Calculations on Ba4SiGe7 (R3) with PBEsol yield an alloy formation enthalpy from the P4332 parent compounds BaSi2 and BaGe2 of 2.64 meV atom⁻¹.
Calculations on substitutional cobalt on the ruthenium site in ScRuAl5 (P4/mmm, tetragonal) (1 in 4) with PBEsol (remark: doubtful) yield a substitutional energy of 0.10 eV.
With AM05, we obtain for Ni5Si (Cmmm) a magnetic moment per atom of 0.05 μ_B/atom.
With EV93, we obtain for the SrAgP (11-20) surface (P63/mmc, hexagonal) (8.7 Å film) an ionization energy of 3.10 eV.
With WC, we obtain for the (100) surface of MgZr2Sn (I4/mmm) (8.6 Å film) a DOS within ~0.2 eV of E_F of 0.925 states/eV per atom.
Calculations on Bi substituting for Se in MgCd3Se2Te2 (Amm2) (1 in 8) with TASK yield a M_tot per cell of 1 μ_B and a largest on-site spin moment of 0.338 μ_B.
Calculations on In2Ga2P3As (Amm2, orthorhombic) with HSE06 yield a theoretical max. energy gap near E_F of 1.397 eV and a theoretical HOMO-LUMO energy gap ΔE_HL of 1.397 eV.
Calculations on the LaIr4B4 (001) surface (P42/n, tetragonal) (7.9 Å film) with MACE-MPA-0 (machine-learned potential) yield a γ_surf of 2.01 J/m^2.
With r2SCAN, we obtain for the neutral platinum vacancy (site 4 of 5) in Pt12AgZn3 (P4/mmm, tetragonal) (32-atom cell, from the pure elements) an E_form of 0.91 eV.
Calculations on substitutional iron on the tantalum site in Ba2LaTaO6 (R-3, rhombohedral) (1 in 4) with r2SCAN+rVV10 (remark: doubtful: it includes the strain energy of another functional's geometry) yield a substitutional energy of 7.25 eV.
Calculations on Pt3CuAl2 (P4/mmm, tetragonal) with r2SCAN yield a ΔH_f of -0.82 eV/atom.
With TASK, we obtain for CuAsSe2 (Pnma, orthorhombic) an electron band mass of 0.35 m_e.
With HSE06, we obtain for the LaMn2GeSi (100) surface (I4mm, tetragonal) (6.0 Å film) a magnetic moment per atom of 1.36 μ_B/atom.
Calculations on the RbLiCdS2 (010) surface (C2/m, monoclinic) (6.3 Å film) with PBEsol yield an ionization energy of 4.44 eV.
Calculations on a neutral La vacancy (next to 1 La, 12 Rh and 3 Sr) in SrLa3Rh8 (R3m) (36-atom cell) with r2SCAN yield an average outward displacement of the defect's nearest neighbors of -0.043 Å and a maximum atomic displacement in the host lattice of 0.595 Å.
With rev-vdW-DF2, we obtain for substitutional zirconium on the barium site in rhombohedral barium bismuthate (1 in 8) (remark: doubtful: it includes the strain energy of another functional's geometry) a substitutional energy of -1.95 eV.
With r2SCAN, we obtain for Zr6C3N2 (C2/m, monoclinic) a volume per atom of 13.9 A^3/atom.
Calculations on RhNiCu6 (P4/mmm, tetragonal) with HSE06 yield a DOS within ~0.4 eV of E_F of 0.392 states/eV per atom.
With PBEsol+SOC, we obtain for the (100) surface of PtNi3 (I4/mmm) (3.6 Å film) (remark: doubtful: it includes the strain energy of another functional's geometry) a γ_surf of 2.47 J/m^2.
With HSE06+D3, we obtain for a 2D sheet of SbSe2 (C2/m, monoclinic) (2 layers) a cleaving energy of 0.30 J/m^2.
With HISS, we obtain for substitutional rhodium on the iron site in CuAl2-type iron distannide (1 in 8) (remark: not the ground state) a DOS within ~0.4 eV of E_F of 0.324 states/eV per atom, a spin polarisation in the vicinity of the Fermi level of -0.94 %, a M_tot per cell of 17.84 μ_B and a largest on-site spin moment of 3.030 μ_B.
With r2SCAN, we obtain for the (110) surface of TiWCr2N2 (P4mm) (6.2 Å film) an electron work function of 3.96 eV.
Calculations on the neutral arsenic vacancy (site 1 of 4) in In2PAs (P3m1, trigonal) (48-atom cell) with HSE06 yield a theoretical HOMO-LUMO energy gap ΔE_HL of 0.000 eV and a largest on-site spin moment of 0.074 μ_B.
With r2SCAN+D3(BJ), we obtain for the In4GaP4As (100) surface (Imm2, orthorhombic) (8.2 Å film) a γ_surf of 0.82 J/m^2.